rearranged fluorinated m-HfO2(-111) with surface F, after 2.3 O/nm² are each replaced by 2 F, 1.31 nm² cell by r2SCAN+rVV10 (remark: a rebuilt layer, which a real surface needn't reach) -> ⟨q_Bader⟩ before modification, surface Hf sites taking up 1 added F 2.79 e, q_Hf from Bader analysis, averaged over surface Hf with 1 bonded added F, after modification 2.83 e, average intact back-bond distance to F and O prior to modification, for surface Hf subsequently coordinated by 1 added F 2.165 angstrom, mean bond distance ⟨r⟩ after surface treatment for the surviving backbonds to F and O of a surface Hf atom with 1 newly attached F 2.190 angstrom
gas-phase reaction InCl2(OEt) → InHCl2 + MeCHO by transition-state theory on ωB97M-V//PBE0-D3(BJ) (remark: not checked against measurements) -> log10 of the high-pressure-limit unimolecular rate constant k∞ in s⁻¹ at 200 °C -0.1, log10 of the high-pressure-limit unimolecular rate constant k∞ in s⁻¹ at 300 °C 2.3, log10 of the high-pressure-limit unimolecular rate constant k∞ in s⁻¹ at 400 °C 4.0
OH-terminated α-cristobalite SiO2(101), 4.9 single SiOH/nm², reaction O-SiMe3* + SiH2Cl2 → O-SiH2Cl* + SiMe3Cl (inhibitor's displacement; following O-H* + SiMe3(NMe2) → O-SiMe3* + HNMe2; the grafted Si is bonded to one O of the surface), 1.63 nm² cell by HSE06-D3(BJ)//r2SCAN+rVV10 (remark: not checked against measurements) -> binding energy before reaction (negative if bound) -0.53 eV, E_rxn at the most stable site found (separated products vs. separated reactants) 0.00 eV
amorphous InGaZnO4 quenched at 3 K/ps, In atom (bonded to 6 O; 2.71 Å from the defect) at interstitial H (charge -1; as a hydroxyl; nearest metals Ga at 2.4 Å, Zn at 2.5 Å, Zn at 2.6 Å, In at 2.7 Å and In at 2.8 Å) by r2SCAN (remark: not checked against measurements; a learned potential made the glass; metals trap two of the electrons, and in HSE06 such forms are almost never as stable as charge +1; includes a lasting rearrangement of the glass; without the cell's charged background, about 0.2 eV higher per unit of positive charge; with the core hole its sign may differ) -> In 1s binding energy shift without final-state effects, relative to the In average in the defect-free film -0.21 eV, initial-state In 1s core-level shift (CLS) from the same atom's binding energy in the pristine structure -0.04 eV
Cu native-oxide surrogate, Cu2O(100) with 5.6 bridging OH per square nanometer, reaction O-H* + MoOF4 → O-MoOF3* + HF, 1.43 nm² cell by r2SCAN+rVV10 (remark: this method missed its lab check on barriers; a lower path may exist; an electron probably moves on adsorption) -> ΔE‡ (from the adsorbed state) 0.65 eV
bare W(110) versus amorphous Si3N4 with 4.3 NH2 and 4.3 NH per nm², initial uptake of HfCl4 after the inhibitor butyltrihydroxysilane (100 Pa; a layer with a one-molecule gap in each cell wherever it stays), precursor at 10 Pa by transition-state theory on optB88-vdW//r2SCAN+rVV10 (no better than guessing on published processes) (remark: r2SCAN+rVV10 missed its lab check on sticking probabilities; first steps on ideal surfaces, not a film's selectivity; one patch of a glass that a learned potential made; the slab has a lower form; this approach missed its lab check on selectivity; uptake on Si3N4 may be too high; uptake on W(110) is rough) -> log10 of the W(110)/Si3N4 uptake rate ratio at 150 °C -7.3, log10 of the W(110)/Si3N4 uptake rate ratio at 250 °C -6.9, log10 of the W(110)/Si3N4 uptake rate ratio at 350 °C -6.7
interstitial H in a non-crystalline In-Ga-Zn mixed oxide (In:Ga:Zn = 4:1:1 by moles of metal), 174-atom sample no. 7 by r2SCAN (remark: a learned potential made the glass; not checked against measurements) -> ⟨E⟩ over all O sites minus E of the most stable configuration found, charge state +1 0.68 eV, standard deviation of the O-site energies, all sites, +1 charge state 0.33 eV
Mo on Ru's site in amorphous Ru50Zr50, mean over sites by r2SCAN (remark: not checked against measurements; a learned potential made the glass; sites were chosen for an easy hop of the host's atom) -> energy barrier for hopping into an adjacent Ru vacancy 1.12 eV
NiSi (Pnma), Au diffusing by the vacancy mechanism, on Si's site, paired with a vacancy of Si, axes b < a < c, rich limits set by the pure elements or spontaneous vacancies, ignoring other compounds by RPBE on r2SCAN geometries (remark: the same calculation in r2SCAN missed its lab check; diffusion in real samples may be far faster) -> Ni-rich activation energy for diffusion via equilibrium vacancies 1.90 eV, Si-rich activation energy for diffusion via equilibrium vacancies 2.83 eV
rutile TiO2 with 1 Ca for Ti and 2 Ta for Ti in 16 formula units, lowest arrangement found, stress-free, space group P1, the ideal rutile cell's axes a ≤ b by r2SCAN+rVV10 (remark: not checked against measurements; the rutile cell can't hold a distortion that may lower it) -> unit-cell dimension a 4.633 angstrom, b 4.633 angstrom, lattice parameter c 3.003 angstrom, V_f.u. 32.23 Å3, largest deviation of α, β or γ from 90° 0.3 °
reaction Al(Me-amd)* → Al* + Me-amd* on Al-terminated θ-CuAl2(001) precovered with 10.9 Al per nm², 1.46 nm² cell, Me-amd: N,N'-dimethylacetamidinate by harmonic transition-state theory on rev-vdW-DF2 (remark: this method missed its lab check on clean surfaces' barriers; the surface itself rearranges; the saddle has no imaginary mode on a rigid slab) -> log10(k_1/s⁻¹), forward step, T = 200 °C 7.0, log10(k_1/s⁻¹), forward step, T = 300 °C 8.1, log10(k_1/s⁻¹), forward step, T = 400 °C 8.8
AsGa (F-43m), ordered alloy with germanium at a site fraction x = 1/8 on the gallium sublattice, neutral Ga7GeAs8 cell of symmetry F-43m by r2SCAN -> mean lattice parameter ⟨a⟩ (host-cell basis) 5.705 angstrom, solute-induced change in volume ΔV per atom of germanium, referenced to the pure matrix 6.9 Å3